First-principles data

Formula	Space group	Case	Method	Remark	Conduction-band effective mass [mₑ]
CsCl-type CsH	Pm3̄m	+1.5% shear strain between [110] and [001]	revPBE	doubtful	0.40
h-BN	P6₃/mmc	at 2 GPa	rev-vdW-DF2	-	0.46
NaMn2InTe4	I-42m	+4.5% uniaxial strain along [110], other dimensions held	PBE	-	1.00
InGaS₂	P3m1	-	PBE+D3(BJ)	-	0.16
Sr2OI2	Cmmm	-	PBEsol	-	0.65
Ca₂Mg₄AsBi₃	Cm	+2.4% uniaxial strain along [001]	PBE	-	0.05
Zn₃S₂Se	P3m1	-	r2SCAN	-	0.18
Be₂LuN₂Cl	P6̄m2	-	PW91	-	0.93
MgSbF₅	P2₁/c	-	LDA	-	0.88
W₂Mo₂S₃Se₅	Pm	-	GFN1-xTB (tight binding)	-	0.85
In₂Ga₂SSe₃	P3m1	-2% biaxial strain in the (0001) plane	PBE+D3(BJ)	-	0.13
Al₅As₄Sb	R3m	-	PBE	-	0.10